[r2SCAN] (010) Al5Ca2Cu5 surface (space group Pmmm), 2 Al termination above CaCu3: E_vac − EF = 4.2 eV
[DD-RSH-CAM] breyite (monocalcium silicate), lithium replacing calcium, 2i Wyckoff site with reduced coordinates (0.41, 0.77, 0.35): transition level (1+/1-) above Ev = 2.56 eV, transition level (1+/1-) below Ec = 6.31 eV
[r2SCAN] wurtzite gallium mononitride (space group P6_3mc), migration of the phosphorus interstitial, +3 charge state: ΔEm for migration in the (0 0 1) plane = 0.99 eV, upper limit of the migration energy for three-dimensional diffusion = 1.51 eV
[r2SCAN] CuNb4Si (space group P4/mcc), dilute Pd impurity (remark: it replaces Cu; with a chemical potential of -0.03 eV for the replaced atom): solution energy E_sol (elemental solute reference) = -0.28 eV
[r2SCAN with HSE06 band edges] alpha-AlF3 (space group R-3c), S on F's site, in the growth that favours it most (remark: further charges may be stable): formation energy (EF = Eg/2) = 2.92 eV
[r2SCAN+rVV10 with HSE06 band edges] Mg3Te4Zn (space group P-43m), magnesium-site vacancy (remark: further charges may be stable): emission FWHM at 300 K for electron capture in charge state -1 = 0.35 eV
[r2SCAN+rVV10] AgAuTe2 (space group Immm): bulk layer spacing d = 5.91 Å, closest interlayer contact distance = 3.72 Å
[r2SCAN] Zr2Si0.75Co0.25 (space group I4/mcm), chemically disordered alloy: E_f = -0.6 eV/atom